a-TiO2 with a surface OH coverage of 4.1 per nm², reaction O-H* + Hf(NMe2)4 → O-Hf(NMe2)3* + HNMe2 (Hf(NMe2)4 = tetrakis(dimethylamido)hafnium) at a full inhibitor layer of acetylacetone (enol) (bound by Hacac + OH* → C5H7O2* + H2O; 2.0 per nm²), less one molecule per cell,, simulation cell cross-section 1.46 nm² / HSE06-D3(BJ)//r²SCAN+rVV10 (remark: not checked against measurements; one patch of a glass that a learned potential made) / ΔE_TS (vs. separated reactants) -1.33 eV / ΔE‡ (from the adsorbed state) 0.53 eV / inhibitor-induced shift in transition-state energy (inhibited minus uninhibited surface, each at its best site) 1.00 eV / energy of the adsorbed products relative to the separated reactants -2.57 eV / E(separated products) − E(separated reactants) -2.68 eV
H-capped silicon (100)-(2×1) surface, one H on each atom of the dimers, reaction Mo(C6H6)2 → Mo(C6H6)* + C6H6, simulation cell cross-section 1.18 nm² / optB88-vdW//r²SCAN+rVV10 (remark: r2SCAN+rVV10 missed its lab check on barriers; a lower path may exist; a structure isn't fully relaxed; other bonds change too; the saddle covers only part of the step) / ΔE_TS (vs. separated reactants) 0.83 eV
bare W(110), reaction [S]* + AlCl3 → Cl* + [S]AlCl2* at a full inhibitor layer of butanethiol (bound by BuSH → C4H9* + S* + ½ H2; 2.7 per nm²), 1.48 nm² cell / rev-vdW-DF2//r²SCAN+rVV10 (remark: not checked against measurements; an unconfirmed saddle) / ΔE_TS (vs. separated reactants) -0.23 eV / ΔE‡ (from the adsorbed state) 1.47 eV
a-Al2O3 with a surface OH coverage of 7.2 per nm², reaction O-H* + WCl5 → O-WCl4* + HCl, simulation cell cross-section 1.11 nm² / rev-vdW-DF2//r²SCAN+rVV10 (remark: r2SCAN+rVV10 missed its lab check on barriers; a lower path may exist; one patch of a glass that a learned potential made; the slab has a lower form) / ΔE_TS (vs. separated reactants) -1.21 eV
hydroxylated α-cristobalite SiO2(101) with 4.9 single silanols per nm², reaction O-Sn(NMe2)3* + H → O-Sn(NMe2)2* + HNMe2 (ligand's removal by a hydrogen atom; following O-H* + Sn(NMe2)4 → O-Sn(NMe2)3* + HNMe2; the grafted Sn is bonded to one O of the surface), periodic surface cell, 1.63 nm² / rev-vdW-DF2//r²SCAN+rVV10 (remark: not checked against measurements; a barrierless path may exist; a lower path may exist) / relative energy of the transition state (zero = separated reactants) -0.26 eV / reverse barrier from the adsorbed products 2.63 eV
a-Si3N4 slab terminated by NH2 (4.3 nm⁻²) and NH (4.3 nm⁻²), reaction N-H* + Ru(PhEt)(Et-chd) → N-Ru(Et-chd)(PhEt·H)* (Ru(PhEt)(Et-chd) = (1-ethyl-1,4-cyclohexadiene)(ethylbenzene)ruthenium) at a full inhibitor layer of butanal (bound by butanal → C4H8O*; 0.9 per nm²), simulation cell cross-section 1.16 nm² / r²SCAN+rVV10 (remark: not checked against measurements; an unconfirmed saddle; its edge-sharing tetrahedra may be unusually reactive; one patch of a glass that a learned potential made; the slab has a lower form) / ΔE_TS (vs. separated reactants) 1.08 eV / ΔE‡ (from the adsorbed state) 2.13 eV / inhibitor-induced shift in transition-state energy (inhibited minus uninhibited surface, each at its best site) 0.12 eV
pristine Ru(0001), reaction [C2H3O2]* + Ru(dmbd)(CO)3 → [C2H3O2]Ru(dmbd)(CO)2* + CO (Ru(dmbd)(CO)3 = tricarbonyl(2,3-dimethylbutadiene)ruthenium) at a full inhibitor layer of acetic acid (bound by AcOH → C2H3O2* + ½ H2; 7.6 per nm²), less one molecule per cell,, simulation cell cross-section 1.57 nm² / r²SCAN+rVV10 (remark: not checked against measurements; from a constrained structure, not a true saddle; the true top may be higher) / ΔE_TS (vs. separated reactants) 2.08 eV / ΔE‡ (from the adsorbed state) 2.62 eV
W native oxide, modeled as a-WO3 with 4.1 OH/nm², reaction O-[C3H9Si]* + Ru(EtCp)2 → O-Ru(EtCp)* + [C3H9Si]EtCp (Ru(EtCp)2 = bis(ethylcyclopentadienyl)ruthenium) at a full inhibitor layer of (dimethylamino)trimethylsilane (bound by SiMe3(NMe2) + H* → SiC3H9* + C2H7N; 2.7 per nm²), less one molecule per cell,, simulation cell cross-section 1.46 nm² / r²SCAN+rVV10 (remark: not checked against measurements; from a constrained structure, not a true saddle; one patch of a glass that a learned potential made) / ΔE_TS (vs. separated reactants) 4.89 eV / ΔE‡ (from the adsorbed state) 5.79 eV